DFT results

[r²SCAN] Co2Si (Pnma), ferromagnetic configuration (remark: doubtful: it includes the strain energy of another functional's geometry): ΔEf = -0.33 eV/atom; vs measured: Co2Si (Pnma): formation enthalpy -117.2 kJ/mol (298 K)
[LDA] Pb4SSe2Te (Pm) (remark: doubtful: it includes the strain energy of another functional's geometry): ΔEf = -0.45 eV/atom
[r²SCAN] Ti3VSi8 (Amm2): ΔEf = -0.47 eV/atom
[optB88-vdW] Pt3Se2Te4 (C2/m), C2/m site ordering, fraction of unlike pairs = 44% (remark: doubtful: it includes the strain energy of another functional's geometry): ΔEf = -0.25 eV/atom
[r²SCAN] TaNbP2 (Pmm2): ΔEf = -1.05 eV/atom
[SevenNet-0 (machine-learned potential)] Ni4Hg3Si3 (Pm) (remark: doubtful: it relaxed to a cell whose proportions differ from the given one's by over 8%): ΔEf = -0.18 eV/atom
[PBEsol] Lu3Pt2NiBi3 (Imm2): ΔEf = -0.91 eV/atom
[PET-OMAD-S (machine-learned potential)] Ti3SiS8 (R-3m): ΔEf = -1.13 eV/atom
[PBEsol] Ta2Nb3C5 (R-3m): ΔEf = -0.66 eV/atom
[LDA] LaNbS4 (Cm) (remark: doubtful: it includes the strain energy of another functional's geometry): ΔEf = -1.26 eV/atom
[PET-MAD-S 1.6 (machine-learned potential)] TaSiCSn (P3m1): ΔEf = 0.54 eV/atom
[BLYP] YSc3Al3N7 (R3m) (remark: doubtful: it includes the strain energy of another functional's geometry): ΔEf = -1.70 eV/atom